Formula, Space group, Functional, Remark, Mean carrier speed at the Fermi energy [10⁵ m/s]
NaCl-type HgO, -, DFT (LDA), -, 3.281
L12 Fe3Ni, Pm-3m, DFT-PBE, doubtful, 2.721